Calculated properties

MgTe, (001) film, about 12 Å thick, with S for the outermost Te by HSE06@PBE -> IP 5.1 eV